DFT results

We ran PBE+D3(BJ) on VSnS3Se [P3m1] (uniaxial strain ε = -2.4% along [1-100]) and found that its magnetic moment per atom is 0.18 Bohr magnetons per atom.
When a free-standing 2D crystal of molybdic oxide (in-plane strain: +1.6%, biaxial) is calculated with hybrid DFT (HSE06), the CBM depth below vacuum is 6.28 eV.
We ran DFT-PBEsol on VMoSi4 [Cmmm] and found that its average DOS within approximately ±0.2 eV of the Fermi level is 0.358 states/eV per atom.
When TiIr2Al3 [P-3m1] is calculated with MACE-MPA-0 (machine-learned potential) (remark: without LO-TO splitting), the highest Γ-point phonon frequency is 294 1/cm.